Q: What does LAK on r2SCAN geometries give for an H atom (of a hydroxyl; nearest O at 0.996 and 1.68 Å; its O has Ga at 2.02 Å (which has 5 O), In at 2.16 Å (5 O), In at 2.27 Å (6 O)) at an O vacancy holding two H (charge +2; as one H on metal and a hydroxyl; the missing O was bonded to 2 In, 1 Ga and 1 Zn; nearest metals Zn at 1.8 Å, Ga at 1.9 Å, In at 2.8 Å, In at 2.8 Å and In at 3.2 Å) in amorphous In-Ga-Zn-O (In:Ga:Zn = 3:2:1) (remark: such values missed their lab check, which had only other elements; a learned potential made the glass)?
A: The ²H quadrupole coupling constant C_Q is 0.196 MHz and the EFG tensor asymmetry is 0.06.

Task: estimate the DFT (r2SCAN) result for an H atom (of a hydroxyl; nearest O at 0.976 and 1.94 Å; its O has Zn at 2.06 Å (which has 4 O), Zn at 2.14 Å (5 O), Zn at 2.15 Å (4 O)) at interstitial H (charge -1; as a hydroxyl; nearest metals Zn at 2.4 Å, Zn at 2.5 Å, Zn at 2.7 Å, Zn at 2.8 Å and In at 2.8 Å) in amorphous indium zinc oxide with an atomic In:Zn ratio of 1:5 (remark: such values missed their lab check, which had only other elements; a learned potential made the glass; it may ionize in a larger cell; metals trap two of the electrons, and in HSE06 such forms are almost never as stable as charge +1; includes a lasting rearrangement of the glass).
Answer: ²H quadrupole coupling constant C_Q 0.259 MHz and EFG tensor asymmetry 0.03

Q: What does LAK on r2SCAN geometries give for an H atom (neighbours Zn at 1.70 Å (which has 3 O), Zn at 1.75 Å (3 O); nearest O at 2.68 and 3.06 Å) at an O vacancy holding one H (charge +1; as H on metal; the missing O was bonded to 1 In and 3 Zn; nearest metals Zn at 1.9 Å, Zn at 2.3 Å, Zn at 2.5 Å, In at 2.8 Å and Zn at 3.8 Å) in amorphous In-Ga-Zn-O (In:Ga:Zn = 2:1:2) (remark: such values missed their lab check, which had only other elements; a learned potential made the glass)?
A: The ²H quadrupole coupling constant C_Q is -0.038 MHz and the EFG tensor asymmetry is 0.47.

Task: estimate the DFT (r2SCAN) result for an H atom (neighbours In at 1.86 Å (which has 4 O), In at 2.04 Å (5 O); nearest O at 2.61 and 2.65 Å) at an O vacancy holding two H (charge +2; as one H on metal and a hydroxyl; the missing O was bonded to 3 In; nearest metals In at 2.0 Å, In at 2.1 Å, In at 2.3 Å, Zn at 3.4 Å and In at 3.6 Å) in amorphous In-Zn oxide (In:Zn = 5:1) (remark: such values missed their lab check, which had only other elements; a learned potential made the glass).
Answer: ²H quadrupole coupling constant C_Q 0.061 MHz and EFG tensor asymmetry 0.11

Q: What does LAK on r2SCAN geometries give for an H atom (neighbours Zn at 1.74 Å (which has 3 O), In at 1.95 Å (4 O); nearest O at 2.56 and 2.77 Å) at an O vacancy holding one H (charge +1; as H on metal; the missing O was bonded to 2 In and 2 Zn; nearest metals Zn at 1.9 Å, In at 2.1 Å, In at 2.2 Å, Zn at 2.7 Å and Zn at 3.4 Å) in amorphous indium zinc oxide with an atomic In:Zn ratio of 1:2 (remark: such values missed their lab check, which had only other elements; a learned potential made the glass; includes a lasting rearrangement of the glass)?
A: The ²H quadrupole coupling constant C_Q is 0.045 MHz and the EFG tensor asymmetry is 0.56.

Task: estimate the LAK on r2SCAN geometries result for an H atom (neighbours In at 1.80 Å (which has 5 O); nearest O at 2.58 and 2.70 Å; H at 1.87 Å) at two interstitial H from a split H2 (charge 0; as one H on metal and a hydroxyl; the metals nearest to either H are In at 1.8 Å, Ga at 2.3 Å, In at 2.7 Å, In at 2.7 Å and In at 2.8 Å) in amorphous indium gallium oxide with an atomic In:Ga ratio of 1:1 (remark: such values missed their lab check, which had only other elements; a learned potential made the glass).
Answer: ²H quadrupole coupling constant C_Q 0.045 MHz and EFG tensor asymmetry 0.11

Q: What does DFT (r2SCAN) give for an H atom (neighbours Ga at 1.58 Å (which has 4 O), Ga at 2.15 Å (5 O); nearest O at 2.55 and 2.69 Å) at an O vacancy holding one H (charge +1; as H on metal; the missing O was bonded to 3 Ga; nearest metals Ga at 2.0 Å, Ga at 2.1 Å, Ga at 2.2 Å, In at 3.5 Å and In at 3.7 Å) in amorphous indium gallium oxide with an atomic In:Ga ratio of 1:5 (remark: such values missed their lab check, which had only other elements; a learned potential made the glass)?
A: The ²H quadrupole coupling constant C_Q is 0.082 MHz and the EFG tensor asymmetry is 0.07.

Task: estimate the HSE06 on r2SCAN geometries result for an H atom (neighbours Ga at 1.54 Å (which has 4 O), Ga at 2.07 Å (3 O); nearest O at 2.55 and 2.64 Å) at an O vacancy holding one H (charge -1; as H on metal; the missing O was bonded to 3 Ga; nearest metals Ga at 1.6 Å, Ga at 1.7 Å, Ga at 2.2 Å, Ga at 3.2 Å and Ga at 3.3 Å) in amorphous Ga-Zn oxide (Ga:Zn = 5:1) (remark: such values missed their lab check, which had only other elements; a learned potential made the glass; metals trap two of the electrons).
Answer: ²H quadrupole coupling constant C_Q 0.090 MHz and EFG tensor asymmetry 0.11

Q: What does HSE06 on r2SCAN geometries give for an H atom (neighbours Zn at 1.78 Å (which has 4 O), In at 1.92 Å (4 O), Zn at 2.00 Å (3 O); nearest O at 2.51 and 2.66 Å) at an O vacancy holding two H (charge +2; as one H on metal and a hydroxyl; the missing O was bonded to 2 In and 2 Zn; nearest metals In at 1.9 Å, Zn at 2.1 Å, Zn at 2.2 Å, Ga at 3.1 Å and In at 3.2 Å) in amorphous In-Ga-Zn oxide (In:Ga:Zn = 1:1:4) (remark: such values missed their lab check, which had only other elements; a learned potential made the glass; the sign means little, as η is near 1)?
A: The ²H quadrupole coupling constant C_Q is -0.041 MHz and the EFG tensor asymmetry is 1.

Q: What does HSE06 on r2SCAN geometries give for an H atom (of a hydroxyl; nearest O at 0.982 and 1.82 Å; its O has In at 2.14 Å (which has 6 O), In at 2.24 Å (6 O)) at interstitial H (charge -1; as a hydroxyl; nearest metals In at 2.6 Å, In at 2.6 Å, In at 2.7 Å, In at 2.7 Å and In at 3.1 Å) in amorphous indium gallium oxide with an atomic In:Ga ratio of 3:1 (remark: such values missed their lab check, which had only other elements; a learned potential made the glass; metals trap two of the electrons, and in HSE06 such forms are almost never as stable as charge +1; includes a lasting rearrangement of the glass)?
A: The ²H quadrupole coupling constant C_Q is 0.240 MHz and the EFG tensor asymmetry is 0.07.

Task: estimate the LAK on r2SCAN geometries result for an H atom (neighbours Zn at 1.66 Å (which has 3 O), Zn at 1.68 Å (3 O); nearest O at 2.76 and 2.76 Å) at two interstitial H from a split H2 (charge 0; as one H on metal and a hydroxyl; the metals nearest to either H are Zn at 1.7 Å, Zn at 1.7 Å, Zn at 2.3 Å, Ga at 2.4 Å and Ga at 2.6 Å) in amorphous InGaZnO4 of low density (5.53 g/cm³) (remark: such values missed their lab check, which had only other elements; a learned potential made the glass).
Answer: ²H quadrupole coupling constant C_Q 0.055 MHz and EFG tensor asymmetry 0.64

Q: What does LAK on r2SCAN geometries give for an H atom (of a hydroxyl; nearest O at 0.987 and 1.75 Å; its O has Ga at 2.00 Å (which has 5 O), Zn at 2.10 Å (4 O), Zn at 2.15 Å (3 O)) at interstitial H (charge -1; as a hydroxyl; nearest metals Zn at 2.6 Å, Zn at 2.6 Å, Zn at 2.6 Å, Ga at 2.6 Å and Zn at 2.8 Å) in amorphous In-Ga-Zn-O (In:Ga:Zn = 1:3:6) (remark: such values missed their lab check, which had only other elements; a learned potential made the glass; it may ionize in a larger cell; metals trap two of the electrons, and in HSE06 such forms are almost never as stable as charge +1; includes a lasting rearrangement of the glass)?
A: The ²H quadrupole coupling constant C_Q is 0.223 MHz and the EFG tensor asymmetry is 0.03.

Task: estimate the HSE06 on r2SCAN geometries result for an H atom (neighbours Ga at 1.67 Å (which has 4 O), Zn at 1.77 Å (3 O); nearest O at 2.93 and 2.95 Å) at an O vacancy holding two H (charge +2; as one H on metal and a hydroxyl; the missing O was bonded to 1 In, 1 Ga and 1 Zn; nearest metals Zn at 1.9 Å, Ga at 2.1 Å, In at 2.9 Å, Ga at 3.3 Å and Ga at 3.3 Å) in amorphous In-Ga-Zn oxide (In:Ga:Zn = 1:2:1) (remark: such values missed their lab check, which had only other elements; a learned potential made the glass).
Answer: ²H quadrupole coupling constant C_Q 0.072 MHz and EFG tensor asymmetry 0.27

Task: estimate the DFT (r2SCAN) result for an H atom (of a hydroxyl; nearest O at 0.968 and 2.43 Å; its O has Ga at 1.94 Å (which has 5 O), In at 2.36 Å (6 O)) at interstitial H (charge -1; as a hydroxyl; nearest metals Ga at 2.4 Å, Ga at 2.7 Å, In at 2.8 Å, In at 3.0 Å and Ga at 3.1 Å) in amorphous In-Ga-Zn oxide (In:Ga:Zn = 1:4:1) (remark: such values missed their lab check, which had only other elements; a learned potential made the glass; metals trap two of the electrons, and in HSE06 such forms are almost never as stable as charge +1).
Answer: ²H quadrupole coupling constant C_Q 0.294 MHz and EFG tensor asymmetry 0.07

Task: estimate the LAK on r2SCAN geometries result for an H atom (of a hydroxyl; nearest O at 0.990 and 1.79 Å; its O has Zn at 2.00 Å (which has 5 O), In at 2.24 Å (6 O), In at 2.32 Å (6 O)) at interstitial H (charge +1; as a hydroxyl; nearest metals Zn at 2.5 Å, In at 2.8 Å, In at 2.9 Å, In at 3.0 Å and In at 3.0 Å) in amorphous In-Ga-Zn-O (In:Ga:Zn = 10:1:1) (remark: such values missed their lab check, which had only other elements; a learned potential made the glass; the structure isn't a minimum in HSE06; includes a lasting rearrangement of the glass).
Answer: ²H quadrupole coupling constant C_Q 0.218 MHz and EFG tensor asymmetry 0.04

Task: estimate the DFT (r2SCAN) result for an H atom (of a hydroxyl; nearest O at 1.001 and 1.61 Å; its O has Zn at 1.99 Å (which has 4 O), Zn at 2.02 Å (4 O), Zn at 2.02 Å (3 O)) at interstitial H (charge -1; as a hydroxyl; nearest metals Zn at 2.1 Å, Zn at 2.3 Å, Zn at 2.4 Å, In at 2.5 Å and In at 2.7 Å) in amorphous In-Ga-Zn oxide (In:Ga:Zn = 2:1:3) (remark: such values missed their lab check, which had only other elements; a learned potential made the glass; the structure isn't a minimum in HSE06; metals trap two of the electrons, and in HSE06 such forms are almost never as stable as charge +1; includes a lasting rearrangement of the glass).
Answer: ²H quadrupole coupling constant C_Q 0.186 MHz and EFG tensor asymmetry 0.04